Computed values

trigonal yttrium scandium aluminum nitride (YSc₃Al₂N₆) [P3̄m1, trigonal], neutral yttrium-site vacancy, calculated in a cell of 48 atoms by r2SCAN (remark: doubtful: the moment doesn't fit the electron count, so bands are partly filled on this k-mesh) → total spin moment per cell 2.172 μB, highest spin moment of any atom 0.192 μB
monoclinic lithium chromium chloride (Li₂CrCl₄) [C2/c, monoclinic], cadmium-on-lithium substitution (6-fold site), site fraction 1/8 by r2SCAN (remark: not the ground state) → total spin moment per cell 17 μB, highest spin moment of any atom 3.867 μB
orthorhombic AgC₄N₃ [Ima2, orthorhombic], palladium-on-silver substitution, site fraction 1/4 by PBEsol+SOC → total spin moment per cell 0.991 μB, highest spin moment of any atom 0.603 μB, max. abs. orbital moment on a single atom 0.052 μB
Ag₂CoAlF₇ weberite, chlorine-on-fluorine substitution (next to 2 Co), site fraction 1/28 by r2SCAN+rVV10 → total spin moment per cell 12 μB, highest spin moment of any atom 2.713 μB
tetragonal Fe-Ga-Al compound FeGaAl [I4mm, tetragonal], neutral antisite aluminum on the iron sublattice, calculated in a cell of 27 atoms by r2SCAN (remark: doubtful) → total spin moment per cell 0.111 μB, highest spin moment of any atom 1.160 μB
monoclinic Cu₂CoSiO₅ [C2/m, monoclinic], neutral antisite silicon on the cobalt sublattice, calculated in a cell of 36 atoms by vdW-DF2 (remark: doubtful: the moment doesn't fit the electron count, so bands are partly filled on this k-mesh) → total spin moment per cell 13.13 μB, highest spin moment of any atom 2.578 μB
monoclinic HfGeSiN₄ [Cm, monoclinic], neutral silicon-site vacancy (4-fold site), calculated in a cell of 28 atoms by AM05 (remark: doubtful: the moment doesn't fit the electron count, so bands are partly filled on this k-mesh) → total spin moment per cell 3.161 μB, highest spin moment of any atom 0.433 μB
cubic thallium rhenium chloride (Tl₂ReCl₆) [Fm3̄m, cubic], cadmium-on-thallium substitution, site fraction 1/8 by r2SCAN (remark: not the ground state; doubtful) → total spin moment per cell 11 μB, highest spin moment of any atom 2.004 μB
double perovskite LiLa₂RuO₆, neutral oxygen self-interstitial, calculated in a cell of 40 atoms by BLYP (remark: not the ground state) → total spin moment per cell 12 μB, highest spin moment of any atom 1.779 μB
tetragonal Tl₂HSI [P4mm, tetragonal], arsenic-on-sulfur substitution, site fraction 1/6 by WC (remark: doubtful: the moment doesn't fit the electron count, so bands are partly filled on this k-mesh) → total spin moment per cell 0.598 μB, highest spin moment of any atom 0.028 μB
tetragonal AgIn₃As₂Te₂ [P4̄m2, tetragonal], tin-on-indium substitution (next to 2 As and 2 Te), site fraction 1/12 by HSE06 (remark: doubtful) → total spin moment per cell 0.997 μB
iron niobium sulfide (FeNb₂S₆), neutral sulfur-site vacancy (site 1 of 3) in a sheet, calculated in a cell of 27 atoms by HSEsol → total spin moment per cell 8 μB, highest spin moment of any atom 3.251 μB
tetragonal Cs₅AgO₂Te [P4/mmm, tetragonal], neutral antisite tellurium on the silver sublattice, calculated in a cell of 36 atoms by r2SCAN+D4 → total spin moment per cell 1 μB, highest spin moment of any atom 0.250 μB
orthorhombic calcium gallium oxide (Ca₂Ga₂O₅) [Ima2, orthorhombic], cobalt-on-gallium substitution (4-fold site), x_Co = 25% by r2SCAN → total spin moment per cell 4 μB, highest spin moment of any atom 2.814 μB
Sr5O4 [I4/m], W substituting for Sr (5-fold site), 1 in 20 by AM05 (remark: doubtful: the moment doesn't fit the electron count, so bands are partly filled on this k-mesh) → total spin moment per cell 3.341 μB, highest spin moment of any atom 1.830 μB
orthorhombic GeSi₁₁ [Fmm2, orthorhombic], indium-on-silicon substitution (site 6 of 8), site fraction 1/33 by LDA (remark: doubtful) → total spin moment per cell 0.000 μB, highest spin moment of any atom 0.000 μB
rhombohedral cesium sodium lead bromide (CsNaPb₂Br₆) [R3, rhombohedral], neutral lead-site vacancy (site 2 of 2), calculated in a cell of 40 atoms by LDA (remark: doubtful) → total spin moment per cell 0.312 μB, highest spin moment of any atom 0.027 μB
cinnabar CdTe, ruthenium-on-cadmium substitution, site fraction 1/12 by PBEsol+SOC (remark: doubtful: the moment doesn't fit the electron count, so bands are partly filled on this k-mesh) → total spin moment per cell 1.861 μB, highest spin moment of any atom 1.142 μB, max. abs. orbital moment on a single atom 0.093 μB
LiLa2FeO6 [R-3], Ti substituting for Fe, 1 in 4 by HISS (remark: not the ground state; doubtful) → total spin moment per cell 10 μB
rhombohedral zinc chromium tin oxide (ZnCr₂SnO₆) [R3, rhombohedral], nitrogen-on-oxygen substitution (site 2 of 2), site fraction 1/24 by PBEsol → total spin moment per cell 23 μB, highest spin moment of any atom 2.515 μB
β-MgMoO₄ [C2/m, monoclinic], indium-on-molybdenum substitution (site 1 of 2), site fraction 1/4 by PBEsol+SOC → total spin moment per cell 2.999 μB, highest spin moment of any atom 0.753 μB, max. abs. orbital moment on a single atom 0.002 μB
SrSiO3 [Pm-3m], neutral F interstitial, 40-atom cell by r2SCAN+rVV10 → total spin moment per cell 1 μB, highest spin moment of any atom 0.451 μB
orthorhombic BrCl [Cmcm, orthorhombic], neutral bromine-site vacancy, calculated in a cell of 32 atoms by PBEsol+D3(BJ) (remark: doubtful: the moment doesn't fit the electron count, so bands are partly filled on this k-mesh) → total spin moment per cell 0.709 μB, highest spin moment of any atom 0.070 μB
CaCuW2O8 [P-1], neutral O vacancy (site 3 of 4), 36-atom cell by vdW-DF-C09 → total spin moment per cell 1 μB, highest spin moment of any atom 0.437 μB